| Compound | Case | Functional | Remark | Result |
|---|---|---|---|---|
| a-Si3N4 with 4.3 NH2/nm² and 4.3 NH/nm² | reaction PH2(tBu) → C4H10P* + H* (by P-H scission, with the H going to the surface's N, opening one of the surface's Si-N bonds; PH2(tBu) = (tert-butyl)phosphine), in-plane cell area 1.16 nm² | r2SCAN+rVV10 | its edge-sharing tetrahedra may be unusually reactive; one patch of a glass that a learned potential made; the slab has a lower form | length of the new H-N bond in the product 1.01 Å; length of the new P-Si bond in the product 2.33 Å |
| pristine (100) surface of TiN | reaction NMe3 → C3H8N* + H* (by C-H scission, with the H going to the surface's N; NMe3 = trimethylamine), in-plane cell area 1.16 nm² | r2SCAN+rVV10 | - | length of the new H-N bond in the product 1.04 Å |
| amorphous Si2N2O with 1.7 NH2, 3.4 OH and 3.4 NH per nm² | reaction aniline → NHPh* + H* (by N-H scission, opening one of the surface's Si-N bonds), 1.18 nm² cell | r2SCAN+rVV10 | its edge-sharing tetrahedra may be unusually reactive; one patch of a glass that a learned potential made; the slab has a lower form | length of the new H-N bond in the product 1.02 Å; length of the new N-Si bond in the product 1.72 Å |
| otherwise unpassivated AlN(10-10) surface | reaction NH2* → NH* + H* (decomposition of an adsorbed fragment; the group's H moves to a surface N atom that is three or more bonds from its site, and its N atom bonds to a surface Al atom that is two bonds from its site) at two bonded surface atoms (Al-NH2 and N-H), in-plane supercell area 1.23 nm² | r2SCAN+rVV10 | - | H-N bond length of the newly formed bond in the product 1.02 Å; N-Al bond length of the newly formed bond in the product 1.88 Å |